- (110) CoMoVTi surface [P4mm, no. 99], d_slab = 6.4 Å: MACE-MPA-0 (machine-learned potential) surface energy γ 2.31 J/m^2
- La2Rh2Pd [P4/mbm], (101) surface, 3.4 Å film: HSE06 hybrid DFT (remark: doubtful: it includes the strain energy of another functional's geometry) surface energy γ 0.91 J/m^2
- (10-10) AuMgBa surface [P-62m, no. 189], d_slab = 21.0 Å: r2SCAN meta-GGA surface energy γ 0.59 J/m^2
- MgCd4SeTe4 [Cm], (010) surface, 9.1 Å film: TM (remark: doubtful: it includes the strain energy of another functional's geometry) surface energy γ 0.31 J/m^2
- HfTi7N4 [Imm2], (010) surface, 10.4 Å film: vdW-DF-C09 (remark: doubtful: it includes the strain energy of another functional's geometry) surface energy γ 2.90 J/m^2
- (11-20) Ga3Ba2Si surface [P-6m2, no. 187], d_slab = 8.6 Å: HSE06 hybrid DFT (remark: doubtful: it includes the strain energy of another functional's geometry) surface energy γ 0.77 J/m^2
- (100) CrB surface [Cmcm, no. 63], d_slab = 5.8 Å: r2SCAN meta-GGA surface energy γ 4.33 J/m^2
- NiCu3 [R-3m], (11-20) surface, 3.7 Å film: GGA-PBEsol surface energy γ 2.15 J/m^2
- Ca2Ti3O8 [C2/m], (110) surface, 5.2 Å film: GGA-PBEsol surface energy γ 0.92 J/m^2
- Sc2ZrIn [I-4m2], (100) surface, 8.7 Å film: r2SCAN meta-GGA surface energy γ 1.37 J/m^2
- (10-10) Al4AgLaGe2 surface [R-3m, no. 166], d_slab = 3.7 Å: GGA-PBEsol surface energy γ 1.22 J/m^2
- (110) Al2AsBi surface [I-42d, no. 122], d_slab = 4.3 Å: DFT-LDA surface energy γ 0.59 J/m^2